First-principles data

Calculations on the band of the antisymmetric C-H stretch of CH2 bonded to two C (one mode per cell) at the reacting site after the step Ru(chd)(CO)3 → Ru(chd)(CO)2* + CO (chd = 1,3-cyclohexadiene) on hydroxylated α-cristobalite SiO2(101) (single silanols, 4.9 OH/nm²) (simulation cell of 1.6 nm²) with rev-vdW-DF2 (remark: such values missed their lab check in r2SCAN+rVV10; the product may have lower forms) yield a harmonic wavenumber of 2979 cm-1. With r2SCAN meta-GGA, we obtain for the 11 O atoms (those within 4 Å of the defect) at an O vacancy holding one H (charge +1; as H on metal; the missing O was bonded to 3 Ga; nearest metals Ga at 1.6 Å, Ga at 1.9 Å, Ga at 2.3 Å, Ga at 3.2 Å and Ga at 3.6 Å) in amorphous Ga-Zn-O with Ga:Zn = 5:1 (remark: not checked against measurements; a learned potential made the glass; includes a lasting rearrangement of the glass; without the cell's charged background, about 0.2 eV higher per unit of positive charge) a mean initial-state O 1s binding-energy shift (relative to the same atoms without the defect) of 0.10 eV. With HSE06 hybrid DFT, we obtain for Ge_{Al}–Zr_{Al} in 2H-AlN (spin-1/2 center with charge -1, near-Cs symmetry) a net spin on all the Al atoms of 0.15 electrons, a net spin on all the Ge atoms of 0.13 electrons, a net spin on all the N atoms of 0.25 electrons and a net spin on all the Zr atoms of 0.48 electrons. With rev-vdW-DF2, we obtain for Al(CH3)3(ads) → Al(CH3)2(ads) + CH3(ads) on Cl-covered Mo(321), initial Cl coverage 7.2 atoms nm⁻² (A = 1.11 nm²) (remark: the layer rearranges into a higher form than its reference, and a lower one may exist) a Al-C distance in the transition state (breaking bond) of 3.04 Å, a magnitude of the transition state's imaginary frequency (rigid slab) of 39 cm-1, a net Bader charge on the adsorbate in the transition state of -0.03 e and a zero-point correction to the forward barrier of -0.04 eV.